1. monoclinic HfO2 (P21/c), Nb on Hf's site next to Si on Hf's site, net spin 2 μB at charge -1 and 1 μB at charge -2, in a metastable form at charge -2: HISS (remark: such barriers missed their lab check, and real ones can be far lower) classical barrier for electron capture at charge state -1 (configuration-coordinate diagram) 0.11 eV